DFT results

## C15 TiCo<sub>2</sub>
r²SCAN results
electronic DOS in a window of about ±0.4 eV centered on the Fermi energy: 1.323 states/eV per atom

## tetragonal TaCuAl<sub>2</sub> (P4/mmm)
DFT-LDA results
electronic DOS in a window of about ±0.4 eV centered on the Fermi energy: 0.270 states/eV per atom

## Pd2InSb (P-6m2), Bi substituting for Sb, 1 in 8
HSE results
electronic DOS in a window of about ±0.4 eV centered on the Fermi energy: 0.403 states/eV per atom

## monoclinic CoCuAl (P2<sub>1</sub>/m), Cu<sub>Co</sub><sup>0</sup>, cell size N<sub>atoms</sub> = 24
rMS-RPBEl results
electronic DOS in a window of about ±0.4 eV centered on the Fermi energy: 0.469 states/eV per atom
spin polarisation of the electronic states near the Fermi level: -40.56 %
total magnetic moment per cell: 10.82 μ_B
largest local magnetic moment (spin contribution): 1.666 μ_B

## monoclinic Ti<sub>8</sub>C<sub>4</sub>O<sub>3</sub> (C2/m), V<sub>Ti</sub><sup>0</sup> (next to 2 C and 3 O), cell size N<sub>atoms</sub> = 30
GGA-PBEsol results
electronic DOS in a window of about ±0.4 eV centered on the Fermi energy: 0.410 states/eV per atom

## rhombohedral Y<sub>2</sub>PTe (R-3m), As<sub>P</sub>, 14.3% As doping
optB88-vdW results
electronic DOS in a window of about ±0.4 eV centered on the Fermi energy: 0.366 states/eV per atom

## monoclinic NbPtGe (P2<sub>1</sub>/m), V<sub>Nb</sub><sup>0</sup> (next to 5 Ge and 5 Pt), cell size N<sub>atoms</sub> = 36
r²SCAN results
electronic DOS in a window of about ±0.4 eV centered on the Fermi energy: 0.490 states/eV per atom

## tetragonal Ru<sub>2</sub>Al<sub>3</sub> (I4/mmm), Na<sub>Ru</sub>, 1 of 10 replaced
GGA-PBEsol results
electronic DOS in a window of about ±0.4 eV centered on the Fermi energy: 0.332 states/eV per atom